First-principles data

With r2SCAN molecular dynamics, we obtain for one impact of a neutral 25 eV Xe atom on reconstructed variant of F-bearing amorphous SiO2 (at normal incidence, lateral offsets 0.56 Å from F (1.4 Å down from the top) and 0.92 Å from Si (2.3 Å down from the top), surface at 0 K, at F_max on the projectile) (remark: the total energy wasn't well conserved; one trajectory, not a mean; a learned potential made the glass) a kinetic energy of the projectile of 18.23 eV. Calculations on one impact of a neutral 50 eV Ar atom on rearranged a-Si3N4 + F + NH system (incident at 75° from the normal, on a line that passes 1.95 Å from F 0.4 Å below the top and 1.99 Å from H 0.7 Å above the top, slab at 0 K, depths below the host's highest atom, negative above it) with r2SCAN molecular dynamics (remark: one trajectory, not a mean; a learned potential made the glass) yield a kinetic energy of the projectile (at 25.9 fs) of 49.95 eV, a kinetic energy of the projectile (at 30.1 fs) of 49.90 eV, a kinetic energy of the projectile (at 55.5 fs) of 49.29 eV, a kinetic energy of the projectile (at 76.8 fs) of 40.39 eV, a kinetic energy of the projectile (at 100.2 fs) of 40.78 eV and a kinetic energy of the projectile (at 127.9 fs) of 40.86 eV. With r2SCAN molecular dynamics, we obtain for one impact of a neutral 25 eV F atom on F/Si(100)-(2×1) (two F per dimer, one on each atom) (normal incidence, impact parameter 1.31 Å to Si (2.5 Å below the top) and 0.63 Å to another Si (3.9 Å below the top), slab at 0 K, depths below the host's highest atom, negative above it) (remark: one trajectory, not a mean) a kinetic energy of the projectile (at 23.9 fs) of 27.26 eV, a kinetic energy of the projectile (at 27.7 fs) of 26.97 eV, a kinetic energy of the projectile (at 41.4 fs) of 5.68 eV, a kinetic energy of the projectile (at 58.6 fs) of 1.18 eV, a kinetic energy of the projectile (at 213.6 fs) of 0.17 eV and a kinetic energy of the projectile (at 344.8 fs) of 0.06 eV. Calculations on one impact of a neutral 50 eV Ar atom on dimerized Si0.5Ge0.5(100) (2×1) with one Cl adsorbed on every dimer atom (at 75° polar incidence onto a 0 K slab, trajectory passing 1.96 Å from Cl 2.0 Å over the top and 1.78 Å from Cl 1.9 Å over the top, depths measured from the host's highest atom, positive downward, negative above) with r2SCAN molecular dynamics (remark: one trajectory, not a mean) yield a kinetic energy of the projectile (at 137.9 fs) of 47.03 eV.